Calculated properties

formula	space group	system	functional	remark	result	measured
LiI (lithium iodide)	P-3m1	uniaxial strain ∥ [1-100]: -0.5%	HSE06+D3	-	calculated band gap 5.2 eV	unstrained LiI (Fm-3m): band gap 6.0 eV
α-Bi2SeO5	Aem2	uniaxial strain ∥ [001]: +1.6%	r²SCAN+D3(BJ)	without LO-TO splitting	highest zone-center phonon 817 cm-1	-
CsKPdGe2	P-6m2	-	DFT-PBEsol	-	shear modulus (Hill average) 7.88 GPa; Young's modulus (Hill average) 20.74 GPa; Poisson's ratio (Hill average) 0.317	-
LaCoIrGe2	I-4m2	-	HISS	-	volume 18 Å³/atom	-
NbPd6Ga	P4/mmm	in the unit cell of NbNi6Ga	BEEF-vdW	-	density of states within about 0.2 eV of the Fermi level 0.207 states/eV per atom	-
GeBi2Se4	R-3m	P = 1.5 GPa	mBJ	-	calculated smallest direct gap 0.743 eV	-
Ga3P2As	P3m1	(0001) in-plane biaxial strain of -0.75%	PET-OMAD-S (machine-learned potential)	-	mean lattice thermal conductivity at 300 K 33.71 W/(m K); lattice thermal conductivity across the c axis at 300 K 35.74 W/(m K); lattice thermal conductivity along the c axis at 300 K 29.63 W/(m K); mean lattice thermal conductivity at 300 K with a single isotope of each element 34.74 W/(m K)	-
Ge2S3Te	Pm	on the lattice of Hf2S3Te	HSEsol	-	calculated band gap 0.0 eV	-
omega-Nb	P6/mmm	-	DFT-PBEsol	-	density of states within about 0.2 eV of the Fermi level 0.925 states/eV per atom; mean Fermi velocity 4.519 10⁵ m/s	-
LaPd2Al	P63/mmc	-	DFT (LDA)	-	density of states within about 0.2 eV of the Fermi level 0.552 states/eV per atom	-
Sn3Ge4C	P3m1	uniaxial strain ∥ [0001]: +2%	revTPSS	doubtful	density of states within about 0.2 eV of the Fermi level 0.153 states/eV per atom	-
RhCd2	P4/mmm	-	DFT-PBEsol	-	density of states within about 0.4 eV of the Fermi level 0.379 states/eV per atom; shear modulus (Hill average) 47.27 GPa; Young's modulus (Hill average) 123.1 GPa; highest zone-centre vibration of the computed cell 235.2 cm⁻¹; Poisson's ratio (Hill average) 0.302; longitudinal speed of sound in a polycrystal 4.314 km/s	-
Ca2MgIn3Zn6	I4mm	-	DFT-r2SCAN	-	volume 21 Å³/atom	-
ScNi4Cu	F-43m	P = 4 GPa	r²SCAN+rVV10	-	density of states within about 0.2 eV of the Fermi level 0.971 states/eV per atom	-
Na2CaSnBr6	R3	-	revM11	-	calculated band gap 8.7 eV	-
IrCoZnGa	F-43m	-	MACE-MPA-0 (machine-learned potential)	-	bulk modulus 191 GPa	-